| crystal | space group | system | theory | remark | result |
|---|---|---|---|---|---|
| ordered Ta0.5Nb0.5O2 | P2_1/c | -1.5% isotropic strain within the (010) plane | DFT (r2SCAN) | - | mean density of states in a window of roughly ±0.4 eV centred on EF 0.366 states/eV per atom; strain energy per atom 4.640 meV atom⁻¹; mean in-plane stress σ∥ (positive = tensile) -4.349 GPa |
| Ta5MoC3N3 | P3m1 | uniaxially strained by -2% along [11-20] | DFT (PBEsol) | - | mean density of states in a window of roughly ±0.4 eV centred on EF 0.334 states/eV per atom; strain energy per atom 7.990 meV atom⁻¹; uniaxial normal stress (compression negative) -11.66 GPa |
| ReTe2 (rhenium ditelluride) | Pa-3 | - | LAK | - | mean density of states in a window of roughly ±0.4 eV centred on EF 0.297 states/eV per atom; spin polarization near EF -79.77 %; maximum local spin moment 1.113 μB |
| Nb2TiVO8 | C2/m | - | DFT (PBEsol) | - | mean density of states in a window of roughly ±0.4 eV centred on EF 0.462 states/eV per atom; spin polarization near EF 53.08 %; maximum local spin moment 1.596 μB |
| TiV2NbO8 | C2/m | - | DFT (PBE) | - | mean density of states in a window of roughly ±0.4 eV centred on EF 0.480 states/eV per atom; spin polarization near EF 91.82 %; maximum local spin moment 1.089 μB |
| V2WMoS8 | P-6m2 | -2% isotropic strain within the (0001) plane | PBE+D3(BJ) | - | mean density of states in a window of roughly ±0.4 eV centred on EF 0.331 states/eV per atom; spin polarization near EF -12.01 %; maximum local spin moment 0.566 μB; strain energy per atom 11.84 meV atom⁻¹; mean in-plane stress σ∥ (positive = tensile) -5.502 GPa |
| Nb5ZrN6 | P-3m1 | - | DFT (LDA) | - | mean density of states in a window of roughly ±0.4 eV centred on EF 0.458 states/eV per atom |
| CoNiSi4 | Fd-3m | - | DFT (PBEsol) | - | mean density of states in a window of roughly ±0.4 eV centred on EF 0.202 states/eV per atom |
| HfWTi2O8 | Cmmm | uniaxially strained by -1% along [100] | DFT (PBEsol) | - | mean density of states in a window of roughly ±0.4 eV centred on EF 0.493 states/eV per atom; spin polarization near EF 20.71 %; maximum local spin moment 0.291 μB |
| Au3Cu5In8 | P-3m1 | - | PW91 | - | mean density of states in a window of roughly ±0.4 eV centred on EF 0.405 states/eV per atom |
| NbTi3O8 | P2/m | - | DFT (PBEsol) | doubtful | mean density of states in a window of roughly ±0.4 eV centred on EF 0.322 states/eV per atom |
| FeSe (iron selenide) | Cmme | - | DFT (LDA) | - | mean density of states in a window of roughly ±0.4 eV centred on EF 0.715 states/eV per atom; maximum local spin moment 1.142 μB |
| Zr3Mo2AlN6 | P3m1 | uniaxially strained by -3% along [0001] | DFT (PBE) | - | mean density of states in a window of roughly ±0.4 eV centred on EF 0.376 states/eV per atom |
| CsK2 | P6_3/mmc | - | PW91 | - | mean density of states in a window of roughly ±0.4 eV centred on EF 0.849 states/eV per atom |
| Li2TaNbP2Cl2 | P-6m2 | - | PBE+D3(BJ) | - | mean density of states in a window of roughly ±0.4 eV centred on EF 0.584 states/eV per atom |
| SrMnTiSe4 | Imma | - | DFT (LDA) | - | mean density of states in a window of roughly ±0.4 eV centred on EF 0.284 states/eV per atom; spin polarization near EF 41.42 %; maximum local spin moment 4.275 μB |
| TiTa2Al9 | Fmmm | +1.5% isotropic strain within the (001) plane | vdW-DF-C09 | - | mean density of states in a window of roughly ±0.4 eV centred on EF 0.269 states/eV per atom |
| TiMoTe4 | Pmn2_1 | - | DFT (LDA) | - | mean density of states in a window of roughly ±0.4 eV centred on EF 0.574 states/eV per atom |
| CsNaCd8Sb6 | Pmmm | - | DFT (PBEsol) | - | mean density of states in a window of roughly ±0.4 eV centred on EF 0.180 states/eV per atom |
| NbSSe | P-6m2 | -0.75% isotropic strain within the (0001) plane | GFN1-xTB (tight binding) | - | mean density of states in a window of roughly ±0.4 eV centred on EF 1.050 states/eV per atom; strain energy per atom 0.496 meV atom⁻¹; mean in-plane stress σ∥ (positive = tensile) -0.894 GPa |
| hP12-tungsten diboride | - | -2.4% (10-10) biaxial strain, out-of-plane dimension fixed | rev-vdW-DF2 | - | mean density of states in a window of roughly ±0.4 eV centred on EF 0.252 states/eV per atom |
| CrSe2 (chromium diselenide) | Pa-3 | - | rev-vdW-DF2 | - | mean density of states in a window of roughly ±0.4 eV centred on EF 0.387 states/eV per atom; spin polarization near EF -21.25 %; maximum local spin moment 2.448 μB; E − E_1T 58.22 meV atom⁻¹ |
| Nb2VN3 | P-6m2 | +3.6% biaxial strain in the (0001) plane, other dimensions held | optB88-vdW | - | mean density of states in a window of roughly ±0.4 eV centred on EF 0.264 states/eV per atom |
| CsTlNb2O7 | P4/mmm | - | DFT (PBE) | - | mean density of states in a window of roughly ±0.4 eV centred on EF 0.267 states/eV per atom |